Crystal  Symmetry  System  Theory  Remark  Result
Ni2RbCsCl6  P-6m2, no. 187  -  DFT (PBEsol)  -  volume 25 Å³/atom
Ga2NAs  P3m1, no. 156  (11-20) surface plane, 7.3-Å-thick slab  DFT (PBE)  -  electron affinity 4.4 eV
beta-SbO2  C2/c  Ge substituting for Sb (4-fold site), 1 in 12  DFT (PBE)  doubtful: it includes the strain energy of another functional's geometry  substitution energy 0.8 eV
SnGe  R-3m, no. 166  (0001) surface plane, slab thickness 14.1 Å, H-passivated  DFT (PBE)  -  computed band gap 0.0 eV
TiAlGa2O6  R3  -  MACE-MPA-0 (machine-learned potential)  -  shear modulus (Hill average) 80.29 GPa; Young's modulus (Hill average) 210.5 GPa; elastic constant C11 329.1 GPa; elastic constant C12 152.8 GPa; elastic constant C13 115.1 GPa; elastic constant C33 263.4 GPa
LaOBiSeS  -  2D sheet  DFT (r2SCAN)  -  ionization energy 5.4 eV
HfTaSSe3  Cm  sheet, 1 layer  PBE+D3(BJ)  -  cleavage energy 0.5 J/m2
InScN2  Cm, no. 8  -  DFT (r2SCAN)  -  mean electron mass 0.54 m_e
TiGeSi  Fdd2, no. 43  Zn on the Si site (ZnSi), 1-in-12 replacement  PET-OMAD-S (machine-learned potential)  -  substitution energy 0.9 eV
Cd3TeS2  Cm, no. 8  -  DFT (r2SCAN)  -  computed widest gap near the Fermi level 1.436 eV; computed gap between filled and empty levels 1.436 eV
β-Co  -  (110) surface plane, 7.4-Å-thick slab  DFT (PBEsol)  -  net moment 1.7 μB/atom
rock-salt VC  Fm-3m  P substituting for C, 1 in 16  DFT (r2SCAN)  -  density of states within about 0.4 eV of the Fermi level 0.498 states/eV per atom
YCuTe2  P3m1  (11-20) surface, 4.3 Å film  DFT-LDA  -  ionization energy 5.1 eV
InAlAs2  R3m  Sn substituting for As (next to 1 Al and 3 In), 25% Sn  DFT (PBEsol)  doubtful  net spin moment of the cell 0.253 μB; largest spin moment on one atom 0.151 μB
HfNb2CN2  P-3m1  -  MACE-MPA-0 (machine-learned potential)  -  elastic constant C44 151.5 GPa
Al3P2As  Pmn21  (100) surface, 5.9 Å film  DFT (PBE)  -  surface energy 0.9 J/m2
Sc6GaY3N10  Pm, no. 6  -  AM05  doubtful: it includes the strain energy of another functional's geometry  energy of formation -1.9 eV/atom
LaH2F  P6/mmm, no. 191  -  DFT (PBEsol)  -  volume 17 Å³/atom
Ti4Si3Ge  P2/m, no. 10  -  DFT (PBE)  -  density of states within about 0.4 eV of the Fermi level 0.650 states/eV per atom
AlIn5As4P2  Pmm2, no. 25  Si on the In site (SiIn) (site 2 of 3), 1-in-10 replacement  DFT (r2SCAN)  -  lattice constant a 4.184 Å; lattice constant b 12.69 Å; lattice constant c 5.906 Å; mean distance from the doped site to its 4 nearest neighbours 2.390 Å; change in volume per atom -1.333 %
Bi3SbSeTe5  Cm  (010) surface, 8.6 Å film  optB88-vdW  doubtful: it includes the strain energy of another functional's geometry  surface energy 0.5 J/m2
anti-CdI2-type Ti2O  P-3m1  (10-10) surface, 5.2 Å film  PET-OMat-S (machine-learned potential)  -  surface energy 2.1 J/m2
In3ScO6  R3, no. 146  neutral In vacancy defect (VIn) (site 1 of 3), supercell size: 30 atoms, reference: pure elements  SevenNet-0 (machine-learned potential)  -  defect formation energy 7.9 eV
ZrTiSi2  P21/m  (010) surface, 3.7 Å film  DFT (PBEsol)  -  mean distance to the nearest neighbour 2.519 Å; distance between the film's outermost nuclei 2.082 Å; shortest distance between two atoms 2.378 Å
AlMgB4  Immm, no. 71  -  DFT (r2SCAN)  -  energy of formation -0.2 eV/atom
SnHfSe4  P-3m1, no. 164  Cl on the Se site (ClSe) (next to 3 Hf), 1-in-16 replacement  r²SCAN+D3(BJ)  -  computed widest gap near the Fermi level 0.785 eV; computed gap between filled and empty levels 0.000 eV
Y3InP4  Pm-3m  neutral P vacancy (next to 6 Y), 32-atom cell, from the pure elements  DFT (r2SCAN)  -  defect formation energy 3.4 eV
Ge4H  -  2D sheet, Cl substitution at the outermost H sites  hybrid DFT (HSE06)  -  electron affinity 5.6 eV
Ru2NbTa  P4/mmm, no. 123  (110) surface plane, 8.7-Å-thick slab  DFT (PBEsol)  -  density of states within about 0.2 eV of the Fermi level 0.952 states/eV per atom
NaTlF2  R-3m, no. 166  (11-20) surface plane, 3.5-Å-thick slab  DFT (PBEsol)  -  electron affinity 1.8 eV
TiAg2BaSe4  I222, no. 23  (010) surface plane, 11.2-Å-thick slab  DFT (PBE)  doubtful: it includes the strain energy of another functional's geometry  surface energy 0.1 J/m2
Tl2Na8Cl3F5Br2  Pm, no. 6  -  DFT (PBEsol)  -  mean electron mass 1.27 m_e